DFT results

CdInPSe (R3m)
functional: r2SCAN's bands fitted to HSE06's (with spin-orbit coupling)
energy gap E<sub>g</sub> of the band structure used, at the HSE06+SOC level: 1.23 eV

Sr2CaBN3 (P4/mmm)
functional: r2SCAN's bands fitted to HSE06's (with spin-orbit coupling)
energy gap E<sub>g</sub> of the band structure used, at the HSE06+SOC level: 1.74 eV

PbK (No. 142)
functional: r2SCAN's bands fitted to HSE06's (with spin-orbit coupling)
energy gap E<sub>g</sub> of the band structure used, at the HSE06+SOC level: 0.77 eV

ordered Mg<sub>0.5</sub>Hg<sub>0.5</sub>Se (No. 31)
functional: r2SCAN's bands fitted to HSE06's (with spin-orbit coupling)
energy gap E<sub>g</sub> of the band structure used, at the HSE06+SOC level: 1.31 eV

Sn<sub>2</sub>BeMgP<sub>4</sub> (No. 82)
functional: r2SCAN's bands fitted to HSE06's (with spin-orbit coupling)
energy gap E<sub>g</sub> of the band structure used, at the HSE06+SOC level: 1.86 eV

Ga<sub>2</sub>Cd<sub>5</sub>Se<sub>8</sub> (No. 119)
functional: r2SCAN's bands fitted to HSE06's (with spin-orbit coupling)
energy gap E<sub>g</sub> of the band structure used, at the HSE06+SOC level: 1.67 eV

ordered CdTe<sub>0.25</sub>Se<sub>0.75</sub> (No. 215)
functional: r2SCAN's bands fitted to HSE06's (with spin-orbit coupling)
energy gap E<sub>g</sub> of the band structure used, at the HSE06+SOC level: 1.21 eV

NaCsTe (No. 129)
functional: r2SCAN's bands fitted to HSE06's (with spin-orbit coupling)
energy gap E<sub>g</sub> of the band structure used, at the HSE06+SOC level: 2.82 eV